Calculated properties

Task: estimate the transition-state theory on rev-vdW-DF2//r2SCAN+rVV10 result for the reaction Mo(MeCp)(CO)2(NO) → O* + C8H7MoNO2* (Mo(MeCp)(CO)2(NO) = dicarbonyl(methylcyclopentadienyl)(nitrosyl)molybdenum) at a full inhibitor layer of acetylacetone (enol) (bound by Hacac → C5H7O2* + ½ H2; 2.7 per nm²) on bare W(110) surface (1.48 nm² cell, gas at 10 Pa) (remark: not checked against measurements; a spectator ligand has slipped on or left its metal; from a constrained structure, not a true saddle; the top may be a constrained point on the way into the layer; with estimated vibrations).
Answer: log10(k_rev/s⁻¹) at 250 °C -2.2

Q: What does transition-state theory on optB88-vdW//r2SCAN+rVV10 give for the reaction HfCl4 → HfCl3* + Cl* at a full inhibitor layer of bis(dimethylamino)dimethylsilane (bound by SiMe2(NMe2)2 → SiC4H12N* + C2H6N*; 1.1 per nm²) on bare TiN(100) (1.78 nm² cell, gas at 10 Pa) (remark: not checked against measurements; includes a rearrangement of the surface; its electronic state is in doubt; other bonds change too; with estimated vibrations)?
A: The log10(k_rev/s⁻¹) at 250 °C is 9.6.

Q: What does transition-state theory on ωB97M-V//r2SCAN+rVV10 give for the reaction O-H* + HfCp(NMe2)3 → O-Hf(C5H5)(NMe2)2* + HNMe2 (HfCp(NMe2)3 = (cyclopentadienyl)tris(dimethylamido)hafnium) at a full inhibitor layer of bis(dimethylamino)dimethylsilane (bound by SiMe2(NMe2)2 + H* → SiC4H12N* + C2H7N; 1.7 per nm²) on amorphous HfO2 surface bearing 6.7 OH groups per nm² (1.19 nm² cell, gas at 10 Pa) (remark: not checked against measurements; a product has no bond to the surface, and might desorb; a surface atom is drawn up, over an unknown barrier; one patch of a glass that a learned potential made; with estimated vibrations)?
A: The log10(k_rev/s⁻¹) at 250 °C is 4.9.

Q: What does transition-state theory on optB88-vdW//r2SCAN+rVV10 give for the reaction MoCl5 → MoCl4* + Cl* at a full inhibitor layer of (dimethylamino)trimethylsilane (bound by SiMe3(NMe2) → SiC5H14N* + ½ H2; 1.9 per nm²), less one molecule per cell, on bare Ru(0001) surface (1.57 nm² cell, gas at 10 Pa) (remark: not checked against measurements; its electronic state is in doubt; other bonds change too; with estimated vibrations)?
A: The log10(k_rev/s⁻¹) at 400 °C is 7.5.